Simulation summary

According to DFT-HSE06, Au1 Ge1 Rh1 S4 (space group Imma, #74) ((100)-plane biaxial strain: -0.75%) has a longest distance from Au to its first shell of neighbours of 2.448 Å and a strain normal to the (100) plane of 0.654 %. At the DFT-r2SCAN level, Ac1 Na1 Pb2 S4 (space group Cccm, #66) shows an energy relative to the I4/mmm order of 21.26 meV/atom. At the rev-vdW-DF2 level, Ga1 S1 Se1 Tl1 (space group P3m1, #156) shows a shear modulus (Hill average) of 15.95 GPa, a Young's modulus (Hill average) of 40.01 GPa, an elastic constant C11 of 69.65 GPa, an elastic constant C12 of 17.70 GPa, an elastic constant C13 of 15.75 GPa and an elastic constant C33 of 28.86 GPa. At the DFT-r2SCAN level, Ag4Cd2Sn2SOTe6 (space group Cm) shows a volume of 30 Å³/atom. According to DFT-r2SCAN, Cd1 Hg1 Mg2 Se4 (space group P3m1, #156) has a volume of 28 Å³/atom. According to DFT-PBEsol, Co2Ga2Ge (space group P-3m1) has a volume of 13 Å³/atom. According to DFT-PBEsol, Hf1 Pt10 Ti1 (space group C2/m, #12) has a density of states within about 0.4 eV of the Fermi level of 0.769 states/eV per atom. According to DFT-PBEsol, Cu2 Ge1 Te4 Zn1 (space group Aem2, #39) has a formation energy of -0.1 eV/atom. At the MS-B86bl level, Hf2 Se4 Te2 Zr1 (space group Cm, #8) (in the Hf2TiSe4Te2 lattice) shows a density of states within about 0.2 eV of the Fermi level of 0.173 states/eV per atom. At the DFT-HSE06 level, Mg1 Mn1 Ru2 (space group R-3m, #166) shows a magnetic moment of 0.4 μB/atom. At the DFT-PBEsol level, Cl5 Rb2 Sb1 Se1 (space group I4mm, #107) shows a volume of 29 Å³/atom. At the DFT-HSE06 level, In2 Ni2 Sr1 (space group C2/m, #12) shows a formation energy of -0.3 eV/atom. At the DFT (LDA) level, Ca4 Mn3 Zn1 (space group Pmm2, #25) (pressure: 3 GPa) shows a magnetic moment of 1.3 μB/atom. According to DFT-r2SCAN, Cr2 N4 Ti1 V1 (space group P2/m, #10) (remark: doubtful) has a density of states within about 0.4 eV of the Fermi level of 0.419 states/eV per atom and an energy relative to the Pmmm order of -3.667 meV/atom. At the DFT-r2SCAN level, Al4 Cu1 Nb5 (space group P4/mmm, #123) ((110)-plane biaxial strain: +1.6%) shows a density of states within about 0.2 eV of the Fermi level of 0.536 states/eV per atom, an energy relative to the unstrained cell of 1.438 meV/atom and a mean in-plane stress, positive in tension of 1.090 GPa. According to HISS, Al6 Mn1 Pb2 (space group P-62m, #189) (remark: doubtful) has a lowest optical phonon at the zone centre (negative if imaginary) of 41.03 cm⁻¹.